Simulation summary

formula  space group  theory  remark  E_form [eV atom⁻¹]  expt.
3C-SiC  F4̄3m  LAK  doubtful: it includes the strain energy of another functional's geometry  -0.30  formation enthalpy = -65.3 kJ/mol (β, cubic, 298 K)